Mg2AuCu3 [R-3m], neutral Mg-on-Au antisite, under -0.75% of biaxial strain in the (0001) plane ({111} on the underlying cubic axes), 24-atom cell | DFT (PBE) | average outward displacement of the defect's nearest neighbors 0.021 Å | max. displacement of host atoms 0.087 Å
trigonal SnGeSi [P3m1, No. 156], neutral vacancy on the Ge sublattice (next to 1 Ge and 3 Sn), 36-atom cell | DFT (PBE) | average outward displacement of the defect's nearest neighbors -0.407 Å | max. displacement of host atoms 0.462 Å
TiTaC2 [P4/mmm], neutral C vacancy (next to 2 Ta and 4 Ti), 32-atom cell | DFT (PBE) | average outward displacement of the defect's nearest neighbors 0.110 Å | max. displacement of host atoms 0.115 Å
CuAu-ordered Ga0.5Al0.5N [P-4m2, No. 115], neutral Ga-on-Al antisite defect, 32-atom cell | DFT (PBEsol) | average outward displacement of the defect's nearest neighbors 0.048 Å | max. displacement of host atoms 0.048 Å
CuCrS2 [R3m], neutral S-on-Cu antisite, 28-atom cell | DFT (PBEsol) | average outward displacement of the defect's nearest neighbors 0.151 Å | max. displacement of host atoms 1.014 Å
rock-salt SnTe [Fm-3m], neutral Sn-on-Te antisite, 32-atom cell | DFT-LDA | average outward displacement of the defect's nearest neighbors -0.086 Å | max. displacement of host atoms 0.086 Å
trigonal ordered Ga0.5In0.5Sb [P3m1, No. 156], neutral vacancy on the In sublattice, 36-atom cell | DFT (PBE) | average outward displacement of the defect's nearest neighbors -0.442 Å | max. displacement of host atoms 0.484 Å
rhombohedral GeBiSbTe4 [R3m, No. 160], neutral vacancy on the Bi sublattice, 28-atom cell | rev-vdW-DF2 | average outward displacement of the defect's nearest neighbors -0.040 Å | max. displacement of host atoms 0.271 Å
monoclinic ZnSiO3 (zinc metasilicate) [C2/m, No. 12], neutral vacancy on the O sublattice (next to 3 Si and 1 Zn), 30-atom cell | DFT (PBEsol) | average outward displacement of the defect's nearest neighbors -0.112 Å | max. displacement of host atoms 0.603 Å
tetragonal TaRuN [P4/nmm, No. 129], neutral vacancy on the Ta sublattice, 24-atom cell | DFT (PBE) | average outward displacement of the defect's nearest neighbors 0.074 Å | max. displacement of host atoms 0.244 Å
orthorhombic ordered Ge0.875Si0.125 [Amm2, No. 38], neutral vacancy on the Ge sublattice (site 2 of 5), 32-atom cell | DFT (PBEsol) | average outward displacement of the defect's nearest neighbors -0.385 Å | max. displacement of host atoms 0.560 Å
tetragonal Zn4SnSiO8 [I-4, No. 82], neutral vacancy on the Zn sublattice, 28-atom cell | DFT (PBEsol) | average outward displacement of the defect's nearest neighbors 0.095 Å | max. displacement of host atoms 0.223 Å
Bi2Pd [I4/mmm], neutral Bi-on-Pd antisite, under -1.2% of biaxial strain in the (001) plane, 27-atom cell | PBE+D3(BJ) | average outward displacement of the defect's nearest neighbors 0.145 Å | max. displacement of host atoms 0.195 Å
Hf2ZrCN2 [Imm2], neutral Hf vacancy (site 1 of 2), 30-atom cell | r2SCAN meta-GGA | average outward displacement of the defect's nearest neighbors 0.128 Å | max. displacement of host atoms 0.158 Å
triclinic InSb3Se3Te3 [P1, No. 1], neutral vacancy on the Te sublattice (next to 2 In and 1 Sb), 30-atom cell | PBE+D3(BJ) | average outward displacement of the defect's nearest neighbors -0.321 Å | max. displacement of host atoms 1.424 Å
trigonal In3AsSb2 [P3m1, No. 156], neutral Sb-on-In antisite defect (next to 4 Sb), 24-atom cell | DFT (PBEsol) | average outward displacement of the defect's nearest neighbors 0.121 Å | max. displacement of host atoms 0.169 Å
Sn2GeSi7 [Imm2], neutral Si vacancy (site 3 of 7), 30-atom cell | r2SCAN meta-GGA | average outward displacement of the defect's nearest neighbors -0.288 Å | max. displacement of host atoms 0.420 Å
Ruddlesden–Popper Sr3Ir2O7 [Ccce, No. 68], neutral vacancy on the Sr sublattice (8-fold site), 48-atom cell | r2SCAN meta-GGA | average outward displacement of the defect's nearest neighbors 0.094 Å | max. displacement of host atoms 0.193 Å
Si3GeSn2 [P3m1], neutral Sn-on-Ge antisite, 24-atom cell | DFT (PBEsol) | average outward displacement of the defect's nearest neighbors 0.118 Å | max. displacement of host atoms 0.151 Å
cubic cadmium selenide [F-43m, No. 216], neutral vacancy on the Se sublattice, 32-atom cell | r2SCAN meta-GGA | average outward displacement of the defect's nearest neighbors -0.467 Å | max. displacement of host atoms 0.467 Å
cubic BaPtSi [P213, No. 198], neutral vacancy on the Pt sublattice, 24-atom cell | DFT (PBE) | average outward displacement of the defect's nearest neighbors 0.141 Å | max. displacement of host atoms 0.258 Å
NaAuF4 [I4/mcm], neutral F vacancy, 24-atom cell | DFT (PBE) | average outward displacement of the defect's nearest neighbors 0.065 Å | max. displacement of host atoms 0.251 Å
tetragonal LuBi2O4Cl [P4/mmm, No. 123], neutral Bi-on-Lu antisite defect, 32-atom cell | DFT (PBE) | average outward displacement of the defect's nearest neighbors 0.108 Å | max. displacement of host atoms 0.109 Å
monoclinic MgSiO3 (magnesium metasilicate) [C2/m, No. 12], neutral vacancy on the Si sublattice, 30-atom cell | DFT (PBE) | average outward displacement of the defect's nearest neighbors 0.243 Å | max. displacement of host atoms 0.613 Å
greenockite (cadmium sulphide), neutral vacancy on the S sublattice, 36-atom cell | DFT (PBEsol) | average outward displacement of the defect's nearest neighbors -0.394 Å | max. displacement of host atoms 0.668 Å
monoclinic Ga2AlAsSb2 [Cm, No. 8], neutral vacancy on the Ga sublattice (next to 1 As and 3 Sb), 36-atom cell | DFT (PBE) | average outward displacement of the defect's nearest neighbors -0.245 Å | max. displacement of host atoms 0.287 Å
hexagonal TaMoSe4 [P-6m2, No. 187], neutral vacancy on the Se sublattice (next to 3 Ta), 24-atom cell | PBE+D3(BJ) | average outward displacement of the defect's nearest neighbors -0.106 Å | max. displacement of host atoms 0.136 Å
rhombohedral Al8P4Sb3As [R3m, No. 160], neutral vacancy on the Sb sublattice, 32-atom cell | DFT (PBEsol) | average outward displacement of the defect's nearest neighbors -0.264 Å | max. displacement of host atoms 0.714 Å
C14 Be2Mo, neutral Mo-on-Be antisite defect (site 2 of 2), 36-atom cell | DFT (PBEsol) (remark: doubtful: the result may have an error that comes from the set-up or the analysis) | average outward displacement of the defect's nearest neighbors 0.123 Å
Cd3Zn2S4Se [Cm], neutral S vacancy (site 2 of 4), 30-atom cell | DFT (PBE) | average outward displacement of the defect's nearest neighbors 0.037 Å | max. displacement of host atoms 0.811 Å
TiTaNbAl9 [Fmm2], neutral Al vacancy (next to 8 Al, 1 Nb, 2 Ta and 1 Ti), 36-atom cell | r2SCAN meta-GGA | average outward displacement of the defect's nearest neighbors -0.022 Å | max. displacement of host atoms 0.056 Å
WMoSe4 [P-6m2], neutral Mo vacancy, under -1.6% of biaxial strain in the (0001) plane, 24-atom cell | PBE+D3(BJ) | average outward displacement of the defect's nearest neighbors -0.085 Å | max. displacement of host atoms 0.086 Å